Calculated properties

We ran DFT-PBEsol on Y3Sb2P (space group No. 71) and found that its DOS within ~0.4 eV of E_F is 0.186 states/eV per atom, its intraband plasma frequency ω_p (isotropic average) is 2.725 eV, its (ρλ)_avg over directions is 46.92 10⁻¹⁶ Ω m² and its enthalpy of mixing ΔH_mix from the Fm-3m end members YSb and YP is 46.92 meV per atom.